hexagonal CsSrSb (space group No. 194)
functional: DFT-r2SCAN
ΔE$_f$: -0.9 eV atom⁻¹

trigonal SnTi$_2$Te$_3$Se$_3$ (space group No. 156)
functional: r2SCAN-L
remark: doubtful: it includes the strain energy of another functional's geometry
ΔE$_f$: -0.7 eV atom⁻¹

tetragonal Sr$_3$RuFe$_2$O$_9$ (space group No. 123)
functional: vdW-DF-cx
remark: doubtful: it includes the strain energy of another functional's geometry
ΔE$_f$: -2.3 eV atom⁻¹

monoclinic Hf$_2$VTe$_6$ (space group No. 12)
functional: rVV10
ΔE$_f$: -0.6 eV atom⁻¹

Ti2NbMo3 (space group R-3m)
functional: PET-MAD-S 1.6 (machine-learned potential)
ΔE$_f$: 0.0 eV atom⁻¹

orthorhombic ZrTa$_3$Al$_2$ (space group No. 42)
functional: PET-OMAD-S (machine-learned potential)
ΔE$_f$: -0.2 eV atom⁻¹

cubic TiCu$_3$ (space group No. 221)
functional: SCAN
remark: doubtful: the cell isn't fully relaxed
ΔE$_f$: 0.1 eV atom⁻¹

cubic FePd (space group No. 221)
functional: MACE-MPA-0 (machine-learned potential)
remark: not the ground state
ΔE$_f$: 0.1 eV atom⁻¹

TlNbO4 (space group P2/c)
functional: vdW-DF2
remark: doubtful: it includes the strain energy of another functional's geometry
ΔE$_f$: -2.1 eV atom⁻¹

orthorhombic Ir$_4$CuNi$_3$ (space group No. 42)
functional: PET-OMat-S (machine-learned potential)
ΔE$_f$: 0.0 eV atom⁻¹

monoclinic Si$_4$Se$_5$O (space group No. 12)
functional: MS-B86bl
remark: doubtful: it includes the strain energy of another functional's geometry
ΔE$_f$: -0.1 eV atom⁻¹

trigonal Sb$_2$SSe$_2$ (space group No. 164)
functional: rev-vdW-DF2
ΔE$_f$: -0.3 eV atom⁻¹

orthorhombic NdGeSi (space group No. 63)
functional: MACE-MPA-0 (machine-learned potential)
ΔE$_f$: -0.6 eV atom⁻¹

tetragonal Pd$_4$Cu$_3$Pb (space group No. 139)
functional: DFT-r2SCAN
ΔE$_f$: -0.2 eV atom⁻¹

TaVGe (space group I4/mmm)
functional: SevenNet-l3i5 (machine-learned potential)
ΔE$_f$: -0.4 eV atom⁻¹

orthorhombic Sr$_2$Ni$_3$Ag$_4$ (space group No. 69)
functional: MACE-MPA-0 (machine-learned potential)
ΔE$_f$: -0.1 eV atom⁻¹

Rb2K2Mg2SnSi (space group Amm2)
functional: vdW-DF-cx
remark: doubtful: it includes the strain energy of another functional's geometry
ΔE$_f$: -0.1 eV atom⁻¹

rhombohedral Fe$_3$Zn (space group No. 166)
functional: DFT-r2SCAN
remark: doubtful: it includes the strain energy of another functional's geometry
ΔE$_f$: 0.2 eV atom⁻¹

hexagonal RbPbAs (space group No. 186)
functional: DFT (LDA)
remark: doubtful: it includes the strain energy of another functional's geometry
ΔE$_f$: -0.3 eV atom⁻¹

CoNi2 (space group C2/m)
functional: vdW-DF2
remark: doubtful: it includes the strain energy of another functional's geometry
ΔE$_f$: 0.1 eV atom⁻¹

orthorhombic Cu$_2$CdGeSe$_2$Te$_2$ (space group No. 42)
functional: PET-OMAD-S (machine-learned potential)
ΔE$_f$: -0.2 eV atom⁻¹

orthorhombic Ag$_2$Co$_5$Cu (space group No. 65)
functional: MS-B86bl
remark: doubtful: it includes the strain energy of another functional's geometry
ΔE$_f$: 0.3 eV atom⁻¹

trigonal FrRbNaSb (space group No. 164)
functional: LAK
remark: doubtful: it includes the strain energy of another functional's geometry
ΔE$_f$: -0.5 eV atom⁻¹

tetragonal Au$_5$Al$_3$ (space group No. 123)
functional: DFT-HSE06
ΔE$_f$: -0.3 eV atom⁻¹

orthorhombic Y$_2$CrRu$_2$ (space group No. 71)
functional: DFT-PBEsol
ΔE$_f$: -0.1 eV atom⁻¹

monoclinic Ti$_4$Al$_2$Sn$_5$Ge (space group No. 8)
functional: vdW-DF-C09
remark: doubtful: it includes the strain energy of another functional's geometry
ΔE$_f$: -0.3 eV atom⁻¹

cubic Ti$_4$Rh$_4$Bi$_3$As (space group No. 215)
functional: DFT-HSE06
ΔE$_f$: -0.8 eV atom⁻¹

PdGeS4 (space group P2/m)
functional: HSE06+D3(BJ)
remark: doubtful: it includes the strain energy of another functional's geometry
ΔE$_f$: -0.4 eV atom⁻¹

monoclinic Au$_8$InSn$_2$ (space group No. 12)
functional: DFT-PBEsol
ΔE$_f$: -0.1 eV atom⁻¹

monoclinic MoWRu$_2$Ni$_4$Si$_{10}$ (space group No. 5)
functional: MACE-MPA-0 (machine-learned potential)
ΔE$_f$: -0.2 eV atom⁻¹

tetragonal P$_2$S$_2$Te (space group No. 139)
functional: DFT-PBEsol
ΔE$_f$: 0.3 eV atom⁻¹

orthorhombic Ga$_3$AlNP$_3$ (space group No. 38)
functional: DFT (LDA)
remark: doubtful: it includes the strain energy of another functional's geometry
ΔE$_f$: -0.4 eV atom⁻¹